Computed values

Crystal; Case; Method; As 4p share of the extra electron's orbital in the relaxed anion [%]; Br 4p share of the extra electron's orbital in the relaxed anion [%]; F 2p share of the extra electron's orbital in the relaxed anion [%]; Root-mean-square radius of the extra electron's orbital in the relaxed anion [Å]
gaseous AsFBr2; name: dibromofluoroarsine; ωB97M-V//ωB97X-D3(BJ); 72; 21; 6; 1.9